VAu5 (space group P4/mmm) was studied in r2SCAN (remark: not the ground state; doubtful), where its ΔEf equals 0.00 eV/atom.